Simulation summary

one Nb atom on a free-standing trigonal-prismatic (1H) WS2 monolayer with two adjacent S top-bottom pairs missing; r2SCAN+rVV10 (remark: not checked against measurements; leaving the opening costs more); through-plane migration barrier across the sheet from the landing site: 2.69 eV
reaction SiClBr2I(g) + e⁻ → SiClBrI(g) + Br⁻(g); B2GP-PLYP-D3(BJ)//ωB97X-D3(BJ) (remark: not checked against measurements); 0 K thermochemical threshold energy: 0.46 eV
silicon, Ga–vacancy pair (V_Si–Ga_Si), M_tot = 0 μ_B at q = +1, M_tot = 1 μ_B at q = 0; HISS (remark: the carrier changes its orbital on the way; such barriers missed their lab check, and real ones can be far lower); ΔEb for hole capture, q = 0 (classical, from potential energy curves along the configuration coordinate): 0.10 eV
the gas-phase reaction [In(OH)]2 → 2 In(OH); a collision-limit estimate on ωB97M-V//PBE0-D3(BJ) (remark: not checked against measurements); log10 of an upper bound on the high-pressure rate constant in s⁻¹ at 200 °C: 1.0; log10 of an upper bound on the high-pressure rate constant in s⁻¹ at 300 °C: 3.9; log10 of an upper bound on the high-pressure rate constant in s⁻¹ at 400 °C: 5.9
In-Ga-Zn oxide (amorphous, 2:1:1 metal atomic ratio), O atom (bonded to 2 In and 1 Ga; 3.45 Å from the defect) at an O vacancy (charge 0; the missing O was bonded to 4 In; nearest metals In at 1.7 Å, In at 1.9 Å, In at 2.4 Å, In at 2.7 Å and In at 3.6 Å); r2SCAN (remark: such values missed their lab check; a learned potential made the glass); ¹⁷O quadrupole coupling constant (C_Q): 4.69 MHz; electric field gradient asymmetry parameter: 0.43
O2* → 2 O* on acac-precovered Ir(111) (1.9 acac/nm²), 1.61 nm² cell, acac: acetylacetonate; harmonic transition-state theory on rev-vdW-DF2 (remark: this method missed its lab check on clean surfaces' barriers; the barrier may be too high, as the path starts above the reactants' lowest state; any barrier to entering the layer is left out); common logarithm of the reaction probability per surface collision from the gas phase at 300 °C, layer blocking not included: 0.0
TiN(111), with a full layer of O in the places of the next N, and H on one O in three, reaction O-H* + HfCl4 → O-HfCl3* + HCl at a full inhibitor layer of trimethoxy(propyl)silane (bound by Si(nPr)(OMe)3 + H* → SiC5H13O2* + CH4O; 1.8 per nm²), 1.62 nm² cell; r2SCAN+rVV10 (remark: an unconfirmed saddle); d(H–Cl) of the reacting pair at the TS: 1.37 Å; d(Hf–O) of the reacting pair at the TS: 2.14 Å; d(O–H) of the reacting pair at the TS: 1.58 Å; d(Hf–Cl) of the reacting pair at the TS: 2.65 Å
monoclinic hafnium dioxide (space group No. 14), complex formed by an interstitial N atom and F on the O site (N_i–F_O), energetically preferred configuration in each charge state; r2SCAN (remark: not checked against measurements); minimum principal component of the elastic dipole tensor for q = 0 (positive = expansive): 2.7 eV; middle principal value of the elastic dipole tensor Pij at q = 0 (positive = expands the crystal): 8.7 eV; highest principal component of the elastic dipole tensor, P_max (charge state 0, positive for expansion of the host): 11.2 eV
gallium zinc oxide (amorphous, 2 Ga per 1 Zn), O vacancy (charge +1; the missing O was bonded to 2 Ga and 1 Zn; nearest metals Zn at 1.6 Å, Ga at 1.7 Å, Ga at 2.7 Å, Ga at 3.2 Å and Ga at 3.5 Å); LAK on r2SCAN geometries (remark: not checked against measurements; a learned potential made the glass; this form is never the stable one in HSE06); square root of the second central moment of the full EPR spectrum due to In, Ga and H hyperfine interactions: 96.1 mT; standard deviation of the complete electron paramagnetic resonance line shape from hyperfine coupling to all indium, gallium and hydrogen nuclei but the single largest contributor: 1.6 mT; spin participation ratio (as a fraction of a cell of about 170 atoms): 0.034
gaseous AlH2(tBu), name: (tert-butyl)dihydridoaluminium; binary-encounter-Bethe (BEB) theory on Hartree-Fock orbitals with an ωB97M-V threshold (remark: not checked against measurements); total electron impact ionisation cross-section at 70 eV: 14.7 Å²; total electron impact ionisation cross-section at 100 eV: 14.1 Å²; total electron impact ionisation cross-section at 200 eV: 10.9 Å²; total electron impact ionisation cross-section at 500 eV: 6.23 Å²; total electron impact ionisation cross-section at 1000 eV: 3.74 Å²
(0001)-oriented α-quartz (SiO2) with 9.7 × 10¹⁴ geminal surface hydroxyls per cm², etch step (*O)2Si(OH)2 + H3PO4(g) → (*O)Si(OH)2(OPO(OH)2) + *OH (H3PO4 breaking the Si-O back bond), periodic slab with a lateral area of 1.44 nm²; r2SCAN+rVV10; change in outward dipole moment per cell from the initial surface to the adsorbed products: -0.07 e Å
tetragonal (P42/nmc) HfO2 with Al on 12.5% of the cation sites and compensating vacancies on 3.12% of the O sites, stress-free, one quasi-random Hf28Al4O62 cell; HSE06 (remark: not checked against measurements; the tetragonal cell is distorted, and is tetragonal only on average); calculated band gap (counting any defect levels): 5.93 eV